DFT results

According to r2SCAN, amorphous Hf52La25Nb23 oxide (remark: a learned potential made the glass) has a static dielectric constant of 22.0.

According to r2SCAN, a-Si15C25O10H50 (1.944 g/cc) (remark: a learned potential made the glass) has a static dielectric constant of 4.44.